Experiment gives BaS (Fm-3m) a density of 4.25 g/cm³ (cubic, 298 K) and a cohesive energy of 226 kcal/mol (298 K). According to r2SCAN, NaCl-type barium sulfide has a theoretical density of 4.24 g/cc and a cohesive energy of 4.92 eV/atom.

According to r2SCAN, monoclinic PdHf₅Ca (space group C2/m) has a theoretical density of 10.72 g/cc, a formation energy with respect to competing phases of 56 meV per atom, a cohesive energy of 5.60 eV/atom and a Fermi-level density of states of 0.71 per eV per atom.

At the r²SCAN+rVV10 level, monoclinic ZrCrSe₃F (space group C2/m) (remark: the magnetic order is undecided) shows a largest local moment of 2.94 Bohr magnetons, a saturation magnetization of 0.28 T, a Fermi-level spin polarization magnitude of 95 % and a min(E_non-FM) − E_FM of 0.0 meV per magnetic atom.

At the r²SCAN+U+rVV10 level, MoBr2F2 (space group Cmce) shows an average volume per atom of 23 Å3/atom.

At the r2SCAN level, the (114) surface of SrMn2GaAsO3 (space group I4mm) shows a surface energy γ of 0.9 J m⁻².

According to r²SCAN+U, orthorhombic V₃ZnO₇ (space group Pnma) has a theoretical density of 4.09 g/cc and a formation energy with respect to competing phases of 40 meV per atom.

At the HSE06 level, tetragonal RuNa₄O₄ (space group I4/m) shows a calculated direct band gap of 2.08 eV.

According to r²SCAN+U, rhombohedral VOsTi₄Na₂O₁₄ (space group R3m) has an average volume per atom of 11 Å3/atom.

At the r²SCAN+rVV10 level, orthorhombic PtZn₃O₅ (space group Pmn2₁) shows a magnetic moment per atom of 0.0 μB per atom.

According to r²SCAN+U, tetragonal V₂LaBaO₆ (space group P4₂/mmc) has a largest local moment of 1.36 Bohr magnetons, a saturation magnetization of 0.00 T and a min(E_non-FM) − E_FM of -12 meV per magnetic atom.

In experiments on ZnSnP2 (I-42d), the formation enthalpy is -86.6 kJ/mol. According to r²SCAN+rVV10, chalcopyrite zinc tin phosphide (space group I4̄2d) has a ΔE_f of -0.3 eV/atom.

According to r²SCAN+rVV10, Pt3GeSe5 (space group Cm) has a ΔE_f of -0.5 eV/atom.